Computed values

We ran PBE0-D3(BJ)//ωB97X-D3(BJ) on the gas-phase dissociative electron attachment e⁻ + AsCl2(hmds) → AsCl(hmds) + Cl⁻ (hmds: bis(trimethylsilyl)amido) (remark: not checked against measurements) and found that its thermochemical threshold energy at 0 K is -0.30 eV.
When the gas-phase ion-pair formation e⁻ + Hf(OMe)4(SMe2) → Hf(OMe)3(SMe2)⁺ + OCH3⁻ + e⁻ is calculated with B2GP-PLYP-D3(BJ)//ωB97X-D3(BJ) (remark: not checked against measurements), the thermochemical threshold energy at 0 K is 7.74 eV.
We ran ωB97M-V//ωB97X-D3(BJ) on the gas-phase dissociative electron attachment e⁻ + Ti(NHMe)(NMe2)3 → Ti(NHMe)(NMe2)2 + NMe2⁻ (remark: not checked against measurements) and found that its thermochemical threshold energy at 0 K is 2.75 eV.
We ran PBE0-D3(BJ)//ωB97X-D3(BJ) on the gas-phase ion-pair formation e⁻ + LaCl2(NEt2) → LaCl(NEt2)⁺ (rearranged) + Cl⁻ + e⁻ (remark: not checked against measurements) and found that its thermochemical threshold energy at 0 K is 6.77 eV.
We ran CCSD(T)//ωB97X-D3(BJ) on the gas-phase dissociative electron attachment e⁻ + SF5Br → SF5 + Br⁻ (remark: not checked against measurements) and found that its thermochemical threshold energy at 0 K is -1.35 eV.
When the gas-phase dissociative ionization e⁻ + Mn(CF3)(CO)4 → Mn(CO)4⁺ + CF3 + 2 e⁻ is calculated with ωB97M-V//ωB97X-D3(BJ) (remark: not checked against measurements; a ground state's spin is unsure), the thermochemical threshold energy at 0 K is 9.46 eV.
When the gas-phase dissociative electron attachment e⁻ + Co(MeCp)(C4H6) → Co(C4H6)⁻ + MeCp (ligand: butadiene) is calculated with r2SCAN-D4//ωB97X-D3(BJ) (remark: not checked against measurements; the double hybrid and the other functionals disagree; a ground state's spin is unsure), the thermochemical threshold energy at 0 K is 3.72 eV.
When the gas-phase dissociative ionization e⁻ + TaO(OH)(OtBu)2 → TaO(OtBu)2 + OH⁺ + 2 e⁻ is calculated with r2SCAN-D4//ωB97X-D3(BJ) (remark: not checked against measurements), the thermochemical threshold energy at 0 K is 18.42 eV.